DFT results

rhombohedral MgAu2Sn3Bi3 [R3m] by r2SCAN -> B_0 40 GPa
orthorhombic LaZnGa [Pnma] by r2SCAN -> B_0 58 GPa
CeCo4B4 [P42/nmc] by r2SCAN -> B_0 232 GPa
orthorhombic CrBeB [Pnma], non-spin-polarized by r2SCAN -> B_0 252 GPa
monoclinic FeSbS [P21/c] by PBE -> B_0 121 GPa
tetragonal HfRu3B [P4/mbm] by r2SCAN -> B_0 271 GPa
hexagonal WMo4N3 [P-6m2] by r2SCAN -> B_0 342 GPa
monoclinic Ba2Ca(BO3)2 [C2/m] by r2SCAN+rVV10 -> B_0 92 GPa